Within hybrid DFT (HSE06), a (100)-oriented Cd2HgSe2Te surface (space group Imm2) (11.0 Å thick) is found to have a ⟨dNN⟩ of 2.658 Å, a geometric slab thickness excluding atomic radii of 9.516 Å and a min. internuclear distance of 2.599 Å.
Within r2SCAN+rVV10, a two-dimensional (2D) nanosheet of MoSn4S10 (space group C2/m) (2 ML) is found to have a ⟨dNN⟩ of 2.507 Å, a vertical height h between the lowest and highest atoms of 8.818 Å and a mean spacing of neighbouring layers of 5.809 Å.